Calculations on barite-type KBF4(100) (8.6 Å thick layer) with r²SCAN yield a calculated Eg^dir of 8.373 eV.
Calculations on a slab cut parallel to the (101) plane of FePt4Pd (~11 Å thick, outermost Pt replaced by Ni) with r²SCAN yield an E_vac − EF of 4.5 eV.
With r²SCAN, we obtain for a substitutional Sn impurity at the Cd site (SnCd) in chalcopyrite CdSiP2 (1 in every 8 substituted) (remark: doubtful) a total spin moment ms of the cell of 0.222 μB and a largest atomic spin magnetic moment of 0.036 μB.
With r²SCAN, we obtain for the (100) surface of PdNiAu6 [I4/mmm] (6.0 Å film) a calculated electronic band gap of 0.0 eV.
Calculations on a neutral Pd-on-Hf antisite in HfPdNiAl [P63mc] (32-atom cell) with r²SCAN+rVV10 yield a mean density of states in a window of roughly ±0.4 eV centred on EF of 0.524 states/eV per atom.
With HSE, we obtain for Ti8Ir2Ga(001) [C2/m] (11.9 Å thick layer) (remark: doubtful: it includes the strain energy of another functional's geometry) a surface energy of 2.7 J m-2.
Calculations on a substitutional Cd impurity at the Zn site (CdZn) (12-fold site) in YPd4Zn8 [C2/m] (1 in every 16 substituted) with SOGGA (remark: doubtful: it includes the strain energy of another functional's geometry) yield a substitutional energy of 0.5 eV.
With MACE-MPA-0 (machine-learned potential), we obtain for a substitutional Pd impurity at the Co site (PdCo) in LaCoAl [Pbcm] (1 in every 8 substituted) a substitutional energy of -1.2 eV.
With r²SCAN, we obtain for Zn substituting for Cu (site 2 of 4) in PtCu3 [R-3m] (4.17% Zn) a mean density of states in a window of roughly ±0.4 eV centred on EF of 0.345 states/eV per atom.
Calculations on a substitutional S impurity at the O site (SO) (site 2 of 4) in SrBi2O4 [C2/m] (1 in every 16 substituted) with SevenNet-l3i5 (machine-learned potential) (remark: doubtful: it includes the strain energy of another functional's geometry) yield a substitutional energy of 1.5 eV.
With BLYP, we obtain for HfCrSi(100) [Pnma] (13.3 Å thick layer) an E_vac − EF of 3.1 eV.
Calculations on TiNb2As(100) [I-4] (10.2 Å thick layer) with HSE yield a calculated electronic band gap of 0.0 eV.
With HSE03+SOC, we obtain for ordered Ga0.25Al0.75P0.25Sb0.75(11-20) [R3m] (6.4 Å thick layer) a calculated electronic band gap of 0.5 eV.
Calculations on HgTeCl [P-1] with PET-OMAD-S+D3(BJ) (machine-learned potential) yield a ΔHf of -0.4 eV/atom.
Calculations on the (110) surface of HfIrCoIn [F-43m] (9.0 Å film) with HSEsol yield a mean density of states in a window of roughly ±0.2 eV centred on EF of 0.266 states/eV per atom, a spin polarization near the Fermi level of 41.16 % and a largest atomic spin magnetic moment of 1.688 μB.
Calculations on a neutral La-on-Y antisite (site 3 of 3) in LaY5As6 [C2/m] (36-atom cell, from the pure elements) with HSE (remark: doubtful: it includes the strain energy of another functional's geometry) yield an energy of formation of 0.2 eV.